According to r2SCAN+rVV10, Ba$_{2}$InAsSe$_{5}$ (Cmc2$_{1}$) has a density of states effective mass for electrons of 1.5 m₀, an electron effective density of states (Nc) at 300 K of 4.5e+19 per cm³, a CB1–CB2 separation of 0.00 eV, a hole effective mass of 0.77 m₀, a density-of-states mass m$_{d}$* for holes of 2.5 m₀ and an effective density of states in the valence band at 300 K of 9.9e+19 per cm³.
At the r²SCAN level, La$_{2}$Ir$_{2}$Zn$_{3}$ (C2/m) shows a ρ × λ (worst axis) of 27.4 ×10⁻¹⁶ Ω m².
According to r²SCAN, HfNiRhPd (Pmmm) has a D(E$_{F}$) of 0.59 per eV per atom.
At the r²SCAN level, Pd$_{2}$TaIn (P4/mmm) shows a λ at the reflectance dip of 460 nm and a dip reflectivity R$_{dip}$ of 41 %.